Calculated properties

1. amorphous InGaZnO4 (cooled at 3 K/ps), In atom (bonded to 6 O; to 5 O without the defect; 2.65 Å from the defect) at interstitial H (charge +1; as a hydroxyl; nearest metals Ga at 2.5 Å, In at 2.7 Å, Ga at 2.9 Å, In at 3.1 Å and Zn at 3.1 Å): HSE06 on r²SCAN geometries (remark: such values missed their lab check, which had only other elements; a learned potential made the glass) quadrupole coupling constant C_Q of ¹¹⁵In -374 MHz
2. amorphous InZnO_x (In/Zn = 5/1), In atom (neighbours O at 2.07, 2.10, 2.12, 2.14 and 2.19 Å; nearest metal In at 3.14 Å; 2.56 Å from the defect) at interstitial H (charge +1; as a hydroxyl; nearest metals Zn at 2.5 Å, In at 2.6 Å, In at 2.6 Å, In at 3.0 Å and Zn at 3.2 Å): DFT (r2SCAN) (remark: such values missed their lab check, which had only other elements; a learned potential made the glass) quadrupole coupling constant C_Q of ¹¹⁵In -219 MHz, quadrupole asymmetry parameter η 0.32
3. amorphous indium gallium zinc oxide with an atomic ratio of In:Ga:Zn = 3:1:1, In atom (neighbours O at 2.07, 2.09, 2.10, 2.18, 2.20 and 2.55 Å; nearest metal In at 3.01 Å; 2.95 Å from the defect) at interstitial H (charge +1; as a hydroxyl; nearest metals In at 2.4 Å, Zn at 2.6 Å, In at 2.6 Å, In at 2.9 Å and Ga at 3.0 Å): LAK on r²SCAN geometries (remark: such values missed their lab check, which had only other elements; a learned potential made the glass) quadrupole coupling constant C_Q of ¹¹⁵In -239 MHz, quadrupole asymmetry parameter η 0.81
4. amorphous In-Zn oxide (In:Zn = 2:1), In atom (bonded to 5 O; to 6 O without the defect; 3.41 Å from the defect) at an O vacancy holding one H (charge +1; as H on metal; the missing O was bonded to 3 In; nearest metals In at 2.1 Å, In at 2.2 Å, In at 2.5 Å, Zn at 3.1 Å and Zn at 3.1 Å): LAK on r²SCAN geometries (remark: such values missed their lab check, which had only other elements; a learned potential made the glass) quadrupole coupling constant C_Q of ¹¹⁵In 238 MHz